First-principles data

Crystal; Space group; System; Functional; Remark; Result
gaseous PS; -; name: phosphorus monosulfide; binary-encounter-Bethe (BEB) theory on Hartree-Fock orbitals with an ωB97M-V threshold; not checked against measurements; "Maxwellian electron-impact ionization rate coefficient at Te = 2 eV 4.4e-16 m³/s; Maxwellian electron-impact ionization rate coefficient at Te = 3 eV 2.7e-15 m³/s; Maxwellian electron-impact ionization rate coefficient at Te = 5 eV 1.5e-14 m³/s; Maxwellian electron-impact ionization rate coefficient at Te = 10 eV 6.3e-14 m³/s"
interstitial H near the interface of ZrO2/SiO2 on Si(001); -; 1.0 Å into the Si from interface 1, the upper (001) face of Si against SiO2, bonded to 2 Si at charge +1, bonded to 1 Zr at charge -1; TASK; "one site in one model; a lower state of another sort isn't counted; its depth differs with its charge; the same calculation in HSE06 missed its lab check"; effective electron correlation energy, U_eff, of the defect in charge state 0 -2.42 eV
gas-phase dissociation GaMeEt → GaMe + C2H5; -; -; CCSD(T)//ωB97X-D3(BJ); not checked against measurements; bond strength (BDE, 0 K) 1.18 eV
rock-salt TiN; Fm-3m; In on Ti's site; DFT (r2SCAN); not checked against measurements; triply degenerate eigenvalue of the elastic dipole tensor (> 0 for dilatation of the crystal) 12.6 eV
glassy Al2SiO5; -; one Ar atom; transition-state theory on rev-vdW-DF2 on r²SCAN+rVV10 geometries; "not checked against measurements; a learned potential made the glass; uncertain by an order of magnitude or more; a real film may be far more permeable"; "median log10 gas permeability over 5 cells (mol·m⁻¹·s⁻¹·Pa⁻¹, dilute limit, 25 °C) -67.3; median log10 gas permeability over 5 cells (mol·m⁻¹·s⁻¹·Pa⁻¹, dilute limit, 200 °C) -47.8; median log10 gas permeability over 5 cells (mol·m⁻¹·s⁻¹·Pa⁻¹, dilute limit, 400 °C) -37.9; median log10 gas permeability over 5 cells (mol·m⁻¹·s⁻¹·Pa⁻¹, dilute limit, 900 °C) -27.8"
gas-phase ion-pair formation e⁻ + Hf(NMe2)(OMe) → Hf(OMe)⁺ + NMe2⁻ + e⁻; -; -; B2GP-PLYP-D3(BJ)//ωB97X-D3(BJ); not checked against measurements; thermodynamic threshold (T = 0 K) 9.56 eV
formation of cyclo[C(CH2CH3)CH2CH2CH2CH]* and H* from cyclo[C(CH2CH3)CH2CH2CH2CH2]* on the Co(0001) facet; -; -; rev-vdW-DF2; this method missed its lab check; transition-state energy relative to the adsorbed reactant 0.21 eV
Zr + Ru system (two neutral atoms in free space); -; lowest state found, E(AB) − E(A) − E(B); scalar-relativistic ωB97M-V; not checked against measurements; "E_int at R = 0.3 Å 10506.9 eV; E_int at R = 0.35 Å 7142.1 eV; E_int at R = 0.4 Å 5069.3 eV; E_int at R = 0.45 Å 3553.8 eV; E_int at R = 0.5 Å 2557.5 eV; E_int at R = 0.6 Å 1438.2 eV"